Computed values

Formula, Symmetry, Case, Functional, Remark, Highest phonon wavenumber at q = 0 (without LO–TO splitting) [1/cm]
AuBaO₂, P6₃/mmc, +3.38% shear strain between [0001] and [11-20], HISS, "doubtful: the run may have ended in a false, metastable or unconverged electronic or spin state; without LO-TO splitting", 766
KHfF5, Immm, -, SevenNet-0 (machine-learned potential), without LO-TO splitting, 576